DFT results

trigonal intermetallic Sc3Hf2WOs6 (P-3m1, trigonal) | r²SCAN | formation energy per atom: -0.54 eV atom⁻¹